Formula	Symmetry	Method	Remark	Mixing energy relative to LiCu3 and AlCu3 in the Pm-3m structure [meV/atom]
intermetallic LiAlCu6	P4/mmm, tetragonal	vdW-DF3-opt1	doubtful: it includes the strain energy of another functional's geometry	-13.61